{"formula": "H-covered InP(001)-2×2", "case": "reaction InCH3(g) → InCH3* (adsorption of a growth species), one H on each dimer, 1.39 nm² cell", "xc": "r2SCAN+rVV10", "shortest bond from the adsorbed In to the surface's P [Å]": 2.75, "Hirshfeld charge of the adsorbed In atom [e]": 0.23, "Hirshfeld charge of the adsorbed C atom [e]": -0.27}